DFT results

A surface Rh atom (bonded to 9 Rh, and to 2 C of the adsorbate; 0.2 Å above the adsorbate-free surface's top heavy atom; one of 3 alike) beside intact adsorbed benzene on Rh(111) (clean surface) (coverage 1.01 per nm²) was studied in RPBE ΔSCF on r²SCAN+rVV10 geometries (remark: its lab check passed, but had no case like this), where its core-level Rh 3d5/2 binding energy (from the Fermi level, calibrated to one measured line) equals 307.14 eV and its core-level Rh 3d5/2 binding-energy shift (relative to the substrate's own line) equals -0.08 eV.